Computed values

| crystal | system | functional | newly formed Si-Cl bond length in the product [Å] |
|---|---|---|---|
| Si(100)-(2×1):H with one H per dimer atom | reaction Si-H* + MoOCl4 → Si-Cl* + MoHOCl3, 1.18 nm² supercell | r2SCAN+rVV10 | 2.08 |